{"compound": "Rb3Sc2TiSe6", "space_group": "C2/m", "method": "r2SCAN+rVV10", "magnetisation μ0M [T]": 0.037}
{"compound": "KSO2Br", "space_group": "Pmmn", "method": "r2SCAN + spin-orbit coupling", "SOC-induced valence-band spin splitting [meV]": 0.00, "valence-band spin-splitting coefficient α [eV Å]": 0.00, "CB spin splitting [meV]": 0.00, "linear spin-splitting coefficient of the conduction band [eV Å]": 0.00}